An As_Se center (site 2 of 2) in NbSe2 (Cm) (1 in every 24 substituted) was studied in HSE06+D3(BJ) (remark: doubtful: the cells may differ in a second way, such as a distortion that only some of them made, so their differences needn't come from the stated change), where its density of electronic states g(E) within roughly 0.4 eV on either side of the Fermi level equals 0.409 states/eV per atom. A N_O center in ScLa3O (R-3m) (1 in every 7 substituted) was studied in DFT (r2SCAN), where its density of electronic states g(E) within roughly 0.4 eV on either side of the Fermi level equals 0.958 states/eV per atom. Within DFT-PBEsol, a Mn_Ni center (6-fold site) in ordered Ba0.5Ca0.5Ni2Ge (P-6m2) (1 in every 16 substituted) is found to have a density of electronic states g(E) within roughly 0.4 eV on either side of the Fermi level of 0.650 states/eV per atom, a spin polarization near EF of -4.75 %, a total magnetic moment per cell of 3.388 μ_B and a maximum atom-resolved spin moment of 3.024 μ_B. Pb substituting for Pd in delta-Pd2Al3 (P-3m1) (8.33% Pb) was studied in MS-B86bl, where its density of electronic states g(E) within roughly 0.4 eV on either side of the Fermi level equals 0.209 states/eV per atom. Within hybrid DFT (HSE06), Ir3RuY2Si4 (C222) is found to have a density of electronic states g(E) within roughly 0.4 eV on either side of the Fermi level of 0.375 states/eV per atom. Within DFT (LDA), a Ge_Sn center in A15 SnTa3 (1 in every 8 substituted) is found to have a density of electronic states g(E) within roughly 0.4 eV on either side of the Fermi level of 0.990 states/eV per atom. Within hybrid DFT (HSE06), NiSiP2 (P-4m2) is found to have a density of electronic states g(E) within roughly 0.4 eV on either side of the Fermi level of 0.278 states/eV per atom. A Ni_B (q = 0) center in Ni6Pt2LaCaB2 (P6/mmm) (36 atoms per supercell) was studied in HSEsol (remark: doubtful: the average over energy may be far from the value at the Fermi level itself, and can even change the other way), where its density of electronic states g(E) within roughly 0.4 eV on either side of the Fermi level equals 0.341 states/eV per atom. Within DFT (r2SCAN), Ir3TiLa2Si4 (P-4m2) is found to have a density of electronic states g(E) within roughly 0.4 eV on either side of the Fermi level of 0.611 states/eV per atom. Within rev-vdW-DF2, a V_Ba (q = 0) center (next to 8 Ba, 3 Ge and 4 Sn) in ordered BaSn0.5Ge0.5 (P21/m) (32 atoms per supercell) is found to have a density of electronic states g(E) within roughly 0.4 eV on either side of the Fermi level of 0.452 states/eV per atom. MnCuYGe2 (I-4m2) was studied in hybrid DFT (HSE06), where its density of electronic states g(E) within roughly 0.4 eV on either side of the Fermi level equals 0.287 states/eV per atom, its spin polarization near EF equals -36.07 % and its maximum atom-resolved spin moment equals 3.997 μ_B. A Sn_Al center (9-fold site) in Al3Pd (Pnma) (1 in every 24 substituted) was studied in DFT (r2SCAN), where its density of electronic states g(E) within roughly 0.4 eV on either side of the Fermi level equals 0.244 states/eV per atom. Within HISS, Fe3MnSi4 (R3) is found to have a density of electronic states g(E) within roughly 0.4 eV on either side of the Fermi level of 0.260 states/eV per atom, a spin polarization near EF of -38.08 % and a maximum atom-resolved spin moment of 2.958 μ_B. A Pb_Sr center (site 3 of 3) in Bi3Sr7O2 (I4/mmm) (1 in every 14 substituted) was studied in r2SCAN+SOC, where its density of electronic states g(E) within roughly 0.4 eV on either side of the Fermi level equals 0.193 states/eV per atom. An In_Zn (q = 0) center in InZnAg (P3m1) (27 atoms per supercell) was studied in DFT-PBEsol, where its density of electronic states g(E) within roughly 0.4 eV on either side of the Fermi level equals 0.328 states/eV per atom. Within LDA+U+SOC, CmCdO2 (P4/mmm) (remark: doubtful) is found to have a density of electronic states g(E) within roughly 0.4 eV on either side of the Fermi level of 0.272 states/eV per atom.